First-principles data

HSE06+BSE gives tetragonal SrHfO3 in I4/mcm (-0.75% uniaxial strain along [110]) a binding energy E_bind of the lowest momentum-direct exciton of 0.541 eV and a BSE refractive index at 589 nm of 2.132. r²SCAN+SOC predicts that orthorhombic CuAu₃Ag₂In₄Sn₂ in #42 (remark: doubtful) has a density of electronic states g(E) within roughly 0.4 eV on either side of the Fermi level of 0.386 states/eV per atom. HSE06 hybrid DFT predicts that monoclinic ZrNbSe₄ in #10 (+1.5% uniaxial strain along [001]) has a computed energy gap of 0.0 eV. r2SCAN meta-GGA predicts that monoclinic IrCu₁₁ in #12 has a Debye temperature Θ_D from the average sound velocity of 346.4 K. GGA-PBEsol predicts that InAl6BN8 in P3m1 has an average electron effective mass of 0.52 m_0. r2SCAN meta-GGA predicts that trigonal MoReGaC in #164 has a density of electronic states g(E) within roughly 0.2 eV on either side of the Fermi level of 0.852 states/eV per atom. MACE-MPA-0 (machine-learned potential) gives rhombohedral KLaSSe in #160 a frequency of the lowest Γ-point optical mode (negative values denote imaginary frequencies) of 82.71 cm⁻¹. MEAM (force field) predicts that tetragonal Fe₅CoNi₂ in #139 (+2% biaxial strain in the (001) plane, other dimensions held) has a strain-induced change in total energy of 10.96 meV atom⁻¹ and a mean in-plane stress (negative in compression) of 7.185 GPa. MVS predicts that Ta3NbW2Ag2 in Pmm2 (at 3 GPa) has a density of electronic states g(E) within roughly 0.2 eV on either side of the Fermi level of 0.785 states/eV per atom. rev-vdW-DF2 predicts that rhombohedral Te₃As₄ in #166 (+2.4% biaxial strain in the (0001) plane) has a density of electronic states g(E) within roughly 0.2 eV on either side of the Fermi level of 0.105 states/eV per atom, a strain-induced change in total energy of 8.488 meV atom⁻¹ and a mean in-plane stress (negative in compression) of 2.148 GPa. GGA-PBEsol gives tetragonal Fe₂InSi in #123 (remark: without LO-TO splitting) an ω_max(Γ) of 342 cm⁻¹. r2SCAN meta-GGA predicts that orthorhombic Sr₂CaBi₂ in #36 (+2% biaxial strain in the (001) plane) (remark: doubtful: it relaxed to a cell whose proportions differ from the given one's by over 8%) has a volume of 39 A^3/atom. revTPSS predicts that orthorhombic RhSbS in #31 has a density of electronic states g(E) within roughly 0.2 eV on either side of the Fermi level of 0.036 states/eV per atom. r²SCAN-L predicts that tetragonal Hf₂CoIn in #123 (spins ferromagnetic) has a net spin moment of 0.3 Bohr magnetons per atom. EAM (force field) predicts that monoclinic CoCu₂Al₄ in #12 (+2% biaxial strain in the (001) plane) (remark: doubtful: it relaxed to a cell whose proportions differ from the given one's by over 8%) has a volume of 15 A^3/atom. HSE12s predicts that monoclinic MnNi₂ in #11 has a computed energy gap of 0.0 eV. r2SCAN meta-GGA predicts that monoclinic LaHf₅N₄ in #12 has a ⟨d⟩ from the La site to its 6 NNs of 2.530 Å. GGA-PBEsol gives tetragonal Ta₅WCr₄ in #123 a density of electronic states g(E) within roughly 0.2 eV on either side of the Fermi level of 0.969 states/eV per atom, a Hill-averaged shear modulus G_H of 65.90 GPa, a Young's modulus (Voigt–Reuss–Hill average) of 181.1 GPa, a c11 of 382.3 GPa, a c12 of 166.7 GPa and a c13 of 168.8 GPa. rev-vdW-DF2 predicts that monoclinic HfRe₂S₃Se₂Te in #8 (-0.8% biaxial strain in the (001) plane) has a hole effective mass (harmonic mean over directions) of 1.580 m_0, a strain-induced change in total energy of 1.641 meV atom⁻¹ and a mean in-plane stress (negative in compression) of -1.557 GPa. SevenNet-l3i5+D3(BJ) (machine-learned potential) predicts that monoclinic BiTaO₄ in #13 (on the lattice of InTaO4) has a compression modulus of 123 GPa. MACE-MPA-0 (machine-learned potential) predicts that Co3AgNi4 in P4/mmm has a Hill-averaged shear modulus G_H of 90.12 GPa, a Young's modulus (Voigt–Reuss–Hill average) of 232.5 GPa, a c11 of 342.1 GPa, a c12 of 75.22 GPa, a c13 of 140.5 GPa and a c33 of 264.5 GPa. HSE12s predicts that tetragonal Nd₂ScNO₃ in #107 has a net spin moment of 0.9 Bohr magnetons per atom. GGA-PBEsol predicts that tetragonal VTaGe in #139 has a volume of 16 A^3/atom. r²SCAN+D3(BJ) gives monoclinic C₂H₄N₄ in #14 (remark: without LO-TO splitting) an ω_max(Γ) of 3340 cm⁻¹. MVS gives monoclinic LiCdAlTe₃ in #8 (remark: doubtful) a hole effective mass (harmonic mean over directions) of 0.855 m_0. PBEsol+U gives cubic Sr₃CdO₄ in #221 a Poisson's ratio (Voigt–Reuss–Hill average) of 0.255, a polycrystalline longitudinal elastic wave velocity v_l of 5.592 km s⁻¹, an aggregate shear-wave velocity V_S of 3.206 km s⁻¹ and a Debye temperature Θ_D from the average sound velocity of 422.1 K. PET-MAD-S 1.6+D3(BJ) (machine-learned potential) gives triclinic Zr₄N₄AtI₃ in #2 a heat of formation of -1.8 eV/atom. r2SCAN meta-GGA predicts that Mn2PdAu3 in Cmmm has a net spin moment of 0.0 Bohr magnetons per atom. r2SCAN meta-GGA predicts that InGa3Al2N6 in R3 (-3% biaxial strain in the (11-20) plane) has a hole effective mass (harmonic mean over directions) of 0.638 m_0, a strain-induced change in total energy of 25.84 meV atom⁻¹ and a mean in-plane stress (negative in compression) of -11.82 GPa. HSE06 hybrid DFT predicts that BaLi4Sb2 in R-3m has an optical absorption threshold at 10 per micron of 2.047 eV, a reflectance at 589 nm of 36.65 %, a n at 589 nm of 3.952, a k (589 nm) of 0.658, a n at 193 nm of 1.006 and a k (193 nm) of 1.959. revTPSS gives monoclinic Sr₂SnCl₈ in #12 a heat of formation of -1.8 eV/atom. ωB97X gives triclinic C₄H₁₂F₄O₂Se₂Sn₂ in #2 a computed direct band gap of 9.637 eV.